First-principles data

orthorhombic ordered Hf0.75Zr0.25Se2 (Amm2, no. 38) (-1.5% biaxial strain in the (001) plane) was studied in PBEsol, where its lattice parameter a equals 4.502 Å, its cell parameter along the b axis equals 8.980 Å, its lattice parameter c equals 13.40 Å, its density equals 7.716 g/cm3, its mean distance to the closest neighbouring atom equals 2.632 Å and its shortest Se nearest-neighbour distance equals 2.626 Å.
SnPbSi2Ge4 (Fmm2) (-4.5% biaxial strain in the (001) plane) was studied in PBEsol, where its theoretical energy gap equals 0.00 eV.